harmonic transition-state theory on rev-vdW-DF2 predicts that the bond scission of adsorbed CH3C(C)CH that gives CH3CC* and CH* on the Si-terminated (10-12) surface of TaSi2 (remark: this method missed its lab check on barriers) has a log10 k_fwd (s⁻¹) at 200 °C of -3.6, a log10 k_fwd (s⁻¹) at 300 °C of -0.7, a log10 k_fwd (s⁻¹) at 400 °C of 1.3 and a log10 of the reverse rate constant in s⁻¹ at 300 °C, per site at unit coverages of 2.2.

r2SCAN+rVV10//rev-vdW-DF2 predicts that the reaction Al(acac)* → Al* + acac* on Al/Ir-terminated IrAl(110) (acac: acetylacetonate) (remark: the same calculation in rev-vdW-DF2 missed its lab check) has an activation barrier relative to the adsorbed reactant of 2.70 eV.

ωB97X-D3(BJ) gives gaseous InH2(OEt) (name: ethoxodihydridoindium) a shortest In–H bond length (central atom to ligand) of 1.700 Å, a maximum centre-to-ligand In–H distance of 1.710 Å, an In–O separation of 1.986 Å, a hydrogen–indium–hydrogen angle of 134 deg, a smallest H–In–O bond angle of 113 deg and a largest ∠H–In–O of 114 deg.

r2SCAN-D4/SMD//B3LYP-D4 with no outer waters gives the half-cell reaction [VOF(H2O)4]⁺ + H⁺ + e⁻ → [VF(OH)(H2O)4]⁺ in water (remark: the same calculation in ωB97M-V/SMD missed its lab check; the method's mean absolute error on like measurements is 0.26 V) an E°_red (vs. SHE) of 0.10 V.

r2SCAN on r2SCAN+rVV10 geometries predicts that a vacancy of O at the 180° domain wall on (21-30) in wurtzite ZnO (an IDB* with a kink every 2½ cells, whose step moves those kinks, charge +2, one defect per 89 Å² of wall) (remark: not checked against measurements) has a domain-wall propagation barrier in the absence of the defect, at equal wall area of 0.486 eV.

hybrid DFT (HSE06) predicts that regular O atom near the a-Al2O3/a-InGa3Zn2O8 interface (0.3 Å into the amorphous InGa3Zn2O8 from interface 1, total charge +1, reaction: O-H → H on another O, sought towards the channel's middle) (remark: one path at one site in one model; not checked against measurements) has an activation energy of the forward reaction of 0.32 eV, a reverse barrier of 0.69 eV and an energy difference between final and initial states, E_f − E_i of -0.37 eV.

DFT-PBEsol predicts that orthorhombic NiPdTe (Pnma, No. 62) (structure optimized with r2SCAN, axes chosen so that a > c > b) has a specific Sharvin conductance, (001) plane of 0.429 ×10¹⁵ S/m², a specific Sharvin conductance, (100) plane of 0.387 ×10¹⁵ S/m², a specific Sharvin conductance, (010) plane of 0.560 ×10¹⁵ S/m², a specific Sharvin conductance, (110) plane of 0.521 ×10¹⁵ S/m², a specific Sharvin conductance, (101) plane of 0.413 ×10¹⁵ S/m² and a specific Sharvin conductance, (011) plane of 0.521 ×10¹⁵ S/m².

ωB97M-V//ωB97X-D3(BJ) gives gaseous InH(OEt) (name: ethoxohydridoindium) an In 5p character of the vertically ionized orbital of 32 %, an In 5s character of the vertically ionized orbital of 30 %, a H 1s character of the vertically ionized orbital of 16 %, an O 2p character of the vertically ionized orbital of 14 %, a residual weight of the vertically ionized orbital after projecting out the occupied free-atom shells of 7 % and a √⟨r²⟩ of the orbital emptied upon vertical ionization of 1.9 Å.

HSE06 on r2SCAN geometries predicts that a Zn atom (neighbours O at 1.91, 1.92 and 2.09 Å; nearest metal Zn at 2.92 Å; 1.76 Å from the defect) at an O vacancy (charge +1; the missing O was bonded to 1 Ga and 3 Zn; nearest metals Zn at 1.8 Å, Zn at 1.8 Å, Zn at 2.1 Å, Ga at 2.7 Å and In at 3.5 Å) in amorphous indium gallium zinc oxide with an atomic ratio of In:Ga:Zn = 1:2:1 (remark: not checked against measurements; a learned potential made the glass; it may ionize in a larger cell; the isotropic part lacks core polarization; this form is never the stable one in HSE06) has an isotropic HFCC of ⁶⁷Zn of 219 MHz, a smallest-magnitude ⁶⁷Zn A-tensor principal component of 210 MHz, an intermediate-magnitude principal value of the ⁶⁷Zn hyperfine tensor of 212 MHz and a largest-magnitude principal value of the ⁶⁷Zn hyperfine tensor of 235 MHz.

B3LYP-D4/C-PCM gives the second transition state in the aqueous cleavage of the Ge-H bond of Ge(SiH3)3-H (a cluster model of SiGe) by F⁻ (3 further explicit waters, etchant at 1 mol/L, direct path with no adduct; at this point: H transfer) a Ge-H bond distance (bond to the leaving group) of 3.770 Å and a magnitude of the imaginary vibrational frequency of 1129 cm-1.

r2SCAN+rVV10 predicts that an inhibitor layer of (dimethylamino)trimethylsilane (bound by SiMe3(NMe2) + H* → SiC3H9* + C2H7N) on amorphous InGaZnO4 with 6.9 OH per nm² (1.16 nm² cell, 0.9 molecules per nm²) (remark: one patch of a glass that a learned potential made; the slab has a lower form) has an A_vdW/A_surface, with A_vdW the area covered by the molecules' van der Waals spheres of 0.23, a D_max of the openings in the layer of 9.3 Å and a mean thickness of the molecular layer, from the surface to each molecule's top atom of 3.2 Å.

ωB97M-V//ωB97X-D3(BJ) predicts that the reactant complex of the gas-phase ligand exchange Ga(C2H5)3 + AlCl3 → Ga(C2H5)2Cl + Al(C2H5)Cl2 (singlet) (remark: not checked against measurements) has an enthalpy relative to the separated reactants at 298 K of -44.4 kJ mol⁻¹.